Simulation summary

RPBE//rev-vdW-DF2 predicts that the reaction (CH3)3CNH2* → CH3C(CH2)(CH3)NH2* + H* on Mo(110) precovered with 5.3 Br per nm² (1.12 nm² cell) (remark: the layer rearranges into a higher form than its reference, and a lower one may exist) has a transition-state energy relative to that on the clean surface, both referenced to the gas phase of 1.06 eV.
DFT (r2SCAN) predicts that an O atom (bonded to 2 In and 1 Ga; 3.75 Å from the defect) at interstitial H (charge +1; as a hydroxyl; nearest metals Ga at 2.4 Å, In at 2.6 Å, Ga at 2.7 Å, In at 2.7 Å and Ga at 2.8 Å) in amorphous indium gallium oxide with an atomic In:Ga ratio of 2:1 (remark: not checked against measurements; a learned potential made the glass; without the cell's charged background, about 0.2 eV higher per unit of positive charge; with the core hole its sign may differ) has an O 1s binding energy shift in the initial-state approximation, relative to the O mean in the pristine film of -0.18 eV and an initial-state oxygen 1s core-electron binding energy minus that of the same atom without the defect of 0.20 eV.